- orthorhombic rhodium silicide (RhSi) in Pnma, chlorine diffusing interstitially, in its stable configuration Cl displaces Si and occupies its site, along [010], where diffusion is fastest: r2SCAN+rVV10 + harmonic transition-state theory on rescaled r2SCAN geometries and vibrations (remark: not checked against measurements; the small cell strains the saddle, raising its energy; the barrier for three-dimensional diffusion is at rougher settings; one hop wasn't confirmed by a DFT saddle, so a barrier may be higher; most of the impurity would be trapped at vacancies, so a measured diffusivity would be lower) log₁₀ D (D in m²/s) at 100 °C -23.0, log₁₀ D (D in m²/s) at 400 °C -15.7, log₁₀ D (D in m²/s) at 800 °C -12.3, activation energy for diffusion from the Arrhenius slope at 400 °C 1.22 eV, log10 of the diffusion pre-exponential factor D0 (m²/s) at 400 °C -6.6
- cubic tantalum (Ta) in Im-3m, boron diffusing interstitially: r2SCAN+rVV10 + harmonic transition-state theory on rescaled r2SCAN geometries and vibrations (remark: the same calculation in r2SCAN missed its lab check on diffusivities) log₁₀ D (D in m²/s) at 100 °C -20.2, log₁₀ D (D in m²/s) at 400 °C -14.1, log₁₀ D (D in m²/s) at 800 °C -11.3, activation energy for diffusion from the Arrhenius slope at 400 °C 1.01 eV, log10 of the diffusion pre-exponential factor D0 (m²/s) at 400 °C -6.5
- trigonal Ni2Al3 in P-3m1, argon diffusing interstitially, highest-D direction, (001) in-plane: r2SCAN + harmonic transition-state theory (remark: not checked against measurements; one saddle of the network is mostly a move of host atoms, with an assumed prefactor; most of the impurity would be trapped at vacancies, so a measured diffusivity would be lower; reaching this path from the most stable site may cost more) log₁₀ D (D in m²/s) at 100 °C -22.7, log₁₀ D (D in m²/s) at 400 °C -15.7, log₁₀ D (D in m²/s) at 800 °C -12.4, activation energy for diffusion from the Arrhenius slope at 400 °C 1.17 eV, log10 of the diffusion pre-exponential factor D0 (m²/s) at 400 °C -6.9
- tetragonal iridium oxide (IrO2) in P42/mnm, helium diffusing interstitially, in the direction of most rapid transport, [001]: r2SCAN + harmonic transition-state theory (remark: not checked against measurements; rough, as the barrier is comparable to kT) log₁₀ D (D in m²/s) at 100 °C -7.8, log₁₀ D (D in m²/s) at 400 °C -7.4, log₁₀ D (D in m²/s) at 800 °C -7.2, activation energy for diffusion from the Arrhenius slope at 400 °C 0.07 eV, log10 of the diffusion pre-exponential factor D0 (m²/s) at 400 °C -6.9
- Au in Fm-3m, Cl migration by the interstitial mechanism: r2SCAN + harmonic transition-state theory (remark: not checked against measurements; the small cell strains the interstitial, raising its energy; the small cell strains the saddle, raising its energy; the barrier differs much at the rougher settings that chose the path; most of the impurity would be trapped at vacancies, so a measured diffusivity would be lower) log₁₀ D (D in m²/s) at 100 °C -10.7, log₁₀ D (D in m²/s) at 400 °C -8.6, log₁₀ D (D in m²/s) at 800 °C -7.6, activation energy for diffusion from the Arrhenius slope at 400 °C 0.35 eV, log10 of the diffusion pre-exponential factor D0 (m²/s) at 400 °C -6.0
- hexagonal titanium (Ti) in P63/mmc, sulfur diffusing interstitially, slowest axis ∥ [001]: r2SCAN+rVV10 + harmonic transition-state theory on rescaled r2SCAN geometries and vibrations (remark: not checked against measurements) log₁₀ D (D in m²/s) at 100 °C -26.5, log₁₀ D (D in m²/s) at 400 °C -17.2, log₁₀ D (D in m²/s) at 800 °C -12.9, activation energy for diffusion from the Arrhenius slope at 400 °C 1.54 eV, log10 of the diffusion pre-exponential factor D0 (m²/s) at 400 °C -5.7
- HfB2 in P6/mmm, F migration by the interstitial mechanism, in the slowest direction, along [001]: r2SCAN + harmonic transition-state theory (remark: not checked against measurements; most of the impurity would be trapped at vacancies, so a measured diffusivity would be lower) log₁₀ D (D in m²/s) at 100 °C -33.9, log₁₀ D (D in m²/s) at 400 °C -21.2, log₁₀ D (D in m²/s) at 800 °C -15.2, activation energy for diffusion from the Arrhenius slope at 400 °C 2.12 eV, log10 of the diffusion pre-exponential factor D0 (m²/s) at 400 °C -5.3
- an extra N atom in amorphous Ru70Ta30, mean over cells, no tunneling: PBEsol + harmonic transition-state theory on rescaled r2SCAN geometries and vibrations (remark: not checked against measurements; the glass itself settled at a site, which makes this unsure; a most stable site has a host atom moved to another place, and a lower one may have been missed; for H in metallic glasses such barriers are mostly above the measured ones; a learned potential made the glass; may be off by several orders of magnitude) log10 diffusivity (m²/s, 25 °C) -32.5, log10 diffusivity (m²/s, 100 °C) -27.3, log10 diffusivity (m²/s, 400 °C) -18.1
- tetragonal niobium trialuminide (NbAl3) in I4/mmm, nitrogen diffusing interstitially, slowest axis ∥ [001]: r2SCAN+rVV10 + harmonic transition-state theory on rescaled r2SCAN geometries and vibrations (remark: not checked against measurements) log₁₀ D (D in m²/s) at 100 °C -24.5, log₁₀ D (D in m²/s) at 400 °C -16.0, log₁₀ D (D in m²/s) at 800 °C -12.1, activation energy for diffusion from the Arrhenius slope at 400 °C 1.41 eV, log10 of the diffusion pre-exponential factor D0 (m²/s) at 400 °C -5.5
- Nb4N3 in I4/mmm, H migration by the interstitial mechanism, no tunneling, in the fastest direction, within the (001) plane: RPBE + harmonic transition-state theory on rescaled r2SCAN geometries and vibrations (remark: not checked against measurements; a lower path may have been missed) log₁₀ D (D in m²/s) at 100 °C -49.7, log₁₀ D (D in m²/s) at 400 °C -29.7, log₁₀ D (D in m²/s) at 800 °C -20.4, activation energy for diffusion from the Arrhenius slope at 400 °C 3.31 eV, log10 of the diffusion pre-exponential factor D0 (m²/s) at 400 °C -4.9
- cubic trinickel aluminide (Ni3Al) in Pm-3m, chlorine diffusing interstitially: r2SCAN + harmonic transition-state theory (remark: not checked against measurements; run without spin, though r2SCAN would give the crystal moments; the small cell strains the interstitial, raising its energy; the small cell strains the saddle, raising its energy; most of the impurity would be trapped at vacancies, so a measured diffusivity would be lower) log₁₀ D (D in m²/s) at 100 °C -22.0, log₁₀ D (D in m²/s) at 400 °C -15.1, log₁₀ D (D in m²/s) at 800 °C -11.8, log10 of the diffusion pre-exponential factor D0 (m²/s) at 400 °C -6.4
- Co in P63/mmc, He migration by the interstitial mechanism, ferromagnetic, in the slowest direction, within the (001) plane: PBEsol + harmonic transition-state theory on rescaled RPBE geometries and vibrations (remark: not checked against measurements; rough, as the barrier is comparable to kT; most of the impurity would be trapped at vacancies, so a measured diffusivity would be lower) log₁₀ D (D in m²/s) at 100 °C -8.9, log₁₀ D (D in m²/s) at 400 °C -7.9, log₁₀ D (D in m²/s) at 800 °C -7.4, activation energy for diffusion from the Arrhenius slope at 400 °C 0.17 eV, log10 of the diffusion pre-exponential factor D0 (m²/s) at 400 °C -6.6
- hexagonal vanadium aluminum carbide (V2AlC) in P63/mmc, nitrogen diffusing interstitially, highest-D direction, (001) in-plane: RPBE + harmonic transition-state theory on rescaled r2SCAN geometries and vibrations (remark: not checked against measurements; one saddle of the network is mostly a move of host atoms, with an assumed prefactor; most of the impurity would be trapped at vacancies, so a measured diffusivity would be lower) log₁₀ D (D in m²/s) at 100 °C -31.0, log₁₀ D (D in m²/s) at 400 °C -19.8, log₁₀ D (D in m²/s) at 800 °C -14.6, activation energy for diffusion from the Arrhenius slope at 400 °C 1.86 eV, log10 of the diffusion pre-exponential factor D0 (m²/s) at 400 °C -5.9